Task: estimate the transition-state theory on rev-vdW-DF2//r2SCAN+rVV10 result for the etch step (*O)3Si(SH) + HF(g) → (*O)3SiF + H2S(g) (HF replacing SH) on hydroxylated (101) face of α-cristobalite (SiO$_{2}$) bearing 4.9 Q³ silanols per nm² (1.63 nm² cell) (remark: r2SCAN+rVV10 missed its lab check on barriers).
Answer: log₁₀[r(1 Torr, 25 °C)/s⁻¹] for reaction from the gas phase (r per free site) -11.2, log₁₀[r(1 Torr, 250 °C)/s⁻¹] for reaction from the gas phase (r per free site) -5.2, log₁₀[r(1 Torr, 600 °C)/s⁻¹] for reaction from the gas phase (r per free site) -1.9, log₁₀ of the surface reaction rate constant k (s⁻¹) from the adsorbed state at 25 °C -9.1, log₁₀ of the surface reaction rate constant k (s⁻¹) from the adsorbed state at 250 °C 0.1 and log₁₀ of the surface reaction rate constant k (s⁻¹) from the adsorbed state at 600 °C 5.0

Task: estimate the transition-state theory on rev-vdW-DF2//r2SCAN+rVV10 result for the etch step (*Si)2(*SiF)GeF + HF(g) → (*Si)(*SiF)GeF2 + *SiH (HF breaking the Ge-Si back bond; Ge in place of the reacting Si atom) on (2×1)-reconstructed Si(100) carrying one F on every dimer atom (1.18 nm² cell) (remark: r2SCAN+rVV10 missed its lab check on barriers).
Answer: log10 of the rate of passing over the activation barrier in s⁻¹ per available site, gas reactant at 1 Torr, 25 °C -17.0, log10 of the rate of passing over the activation barrier in s⁻¹ per available site, gas reactant at 1 Torr, 250 °C -8.4, log10 of the rate of passing over the activation barrier in s⁻¹ per available site, gas reactant at 1 Torr, 600 °C -3.8, log10 k (k in s⁻¹) at 25 °C, starting from the adsorbed state -14.8, log10 k (k in s⁻¹) at 250 °C, starting from the adsorbed state -3.0 and log10 k (k in s⁻¹) at 600 °C, starting from the adsorbed state 3.3